Task: estimate the r2SCAN meta-GGA result for Sn-for-Co substitution at the coincidence-site-lattice interface of CoSi2(111) (Si-terminated) and β-Si3N4(0001) (lowest-energy site, one solute atom per 0.49 nm², 4:1 surface unit cell match, twist angle 0°, Si3N4 strain -1.2% and -1.2%) (remark: an idealized interface, with no sites tried inside the Si3N4).
Answer: shortest Sn-Si distance from the solute 2.55 Å, shortest Sn-N distance from the solute 3.28 Å, shortest Sn-Co distance from the solute 3.42 Å, Bader partial charge of the Sn impurity atom 0.03 e and Voronoi volume of the Sn solute 17.1 Å3